formula & space group & case & theory & remark & result \\
\hline
Sc2Ti2Sn2N & I4/mmm & (001) surface, 7.4 Å film & r²SCAN & - & density of states within about 0.2 eV of the Fermi level 0.717 states/eV per atom \\
rhombohedral PtY8Ge3Te4 & R-3m & La-on-Y substitution (next to 3 Ge and 3 Te), 1 in 16 & r²SCAN & - & substitution energy 0.02 eV \\
TaAu5 & Amm2 & Zr substituting for Ta, 1 in 6 & PET-OMat-S (machine-learned potential) & - & substitution energy -1.42 eV \\
hexagonal SnNi2 & P63/mmc & Fe-on-Ni substitution (11-fold site), 1 in 24 & GGA-PBEsol & - & density of states within about 0.4 eV of the Fermi level 0.629 states/eV per atom; spin polarisation near the Fermi level -6.10 %; net spin moment of the cell 1.88 μB; largest spin moment on one atom 1.714 μB \\
orthorhombic Cu6NiPt5 & Immm & neutral antisite Ni on the Pt sublattice (site 1 of 3), 36-atom cell, from the pure elements & WC & doubtful: it includes the strain energy of another functional's geometry & formation energy 0.36 eV \\
In3Ga4P4As3 & R3m & Sn substituting for P (next to 4 In), 1 in 12 & r²SCAN & - & lattice constant a 4.064 Å; lattice constant c 70.54 Å; mean distance from the doped site to its 4 nearest neighbours 2.710 Å; change in volume per atom 1.531 % \\
hexagonal AlIn2La6 & P-62m & (10-10) facet, 14.6 Å film & r²SCAN & - & density of states within about 0.2 eV of the Fermi level 1.342 states/eV per atom \\
triclinic Sn3Mg4GeN8 & P1 & - & r²SCAN & - & electron effective mass 0.20 m_e \\
monoclinic SnZn2SiP4 & C2 & - & HSE & - & electron effective mass 0.45 m_e \\
Ta4AlSi & I422 & Ti substituting for Ta, 1 in 16 & r²SCAN & - & substitution energy -0.20 eV \\
Ga2AsBi & I-42d & (110) surface, 19.1 Å film & r²SCAN & - & electron affinity 4.18 eV \\
monoclinic GaNaAs & C2/m & (001) facet, 21.3 Å film & rVV10 & - & computed band gap 0.19 eV \\
tetragonal Ag2SrBaTe2F2 & P4mm & Bi-on-Te substitution (site 2 of 2), 1 in 8 & Hartree-Fock & doubtful & net spin moment of the cell 1 μB \\
TaMo2ReSe8 & Pmm2 & neutral Mo vacancy (site 1 of 2), 24-atom cell & r2SCAN+rVV10 & doubtful & net spin moment of the cell 0.300 μB \\
trigonal PtPdCa2O6 & P312 & - & r²SCAN & - & formation energy -1.68 eV/atom \\
tetragonal Sn2Rh2Sr & I4/mmm & (100) facet, 6.6 Å film & rev-vdW-DF2 & - & work function 3.93 eV \\
trigonal Sn2Ga3PtY3 & P31m & neutral vacancy on the Sn sublattice, 27-atom cell, from the pure elements & r²SCAN & - & formation energy 1.20 eV \\
monoclinic Pt7Ru5 & Cm & neutral vacancy on the Pt sublattice (site 1 of 7), 36-atom cell, Pt-rich & BEEF-vdW & doubtful: it includes the strain energy of another functional's geometry & formation energy 1.10 eV \\
FeGa2Al6 & P-62m & (10-10) surface, 12.1 Å film & WC & - & computed band gap 0.00 eV \\
Sc2Pt4AlSi & Amm2 & - & PET-OMat-S (machine-learned potential) & - & shear modulus (Hill average) 65.75 GPa; Young's modulus (Hill average) 173.3 GPa; Poisson's ratio (Hill average) 0.318; longitudinal speed of sound in a polycrystal 4.588 km/s; transverse speed of sound in a polycrystal 2.371 km/s; elastic Debye temperature 310.9 K \\
orthorhombic Al5CuPtSr & Imm2 & (010) facet, 10.9 Å film & HSE & - & work function 3.91 eV \\
scheelite WSrO4 & - & (101) facet, 9.8 Å film & r²SCAN & - & ionization potential 6.06 eV \\
tetragonal ZnCu2Au & P4/mmm & Ga-on-Zn substitution, 1 in 8 & PET-OMAD-S (machine-learned potential) & - & substitution energy 0.04 eV \\
hexagonal NaCs2As & P63/mmc & - & GGA-PBEsol & doubtful: it relaxed to a cell whose proportions differ from the given one's by over 8% & formation energy -0.35 eV/atom \\